Formula & Space group & System & Theory & CBM depth below vacuum [eV] \\
\hline
rhombohedral MgScAlO4(11-20) slab & R3m & film thickness 8.1 Å & PBE & 1.88 \\